According to vdW-DF-cx, Al4Se3SCl4 (space group P1) (remark: doubtful: it includes the strain energy of another functional's geometry) has a formation energy of -1.25 eV per atom.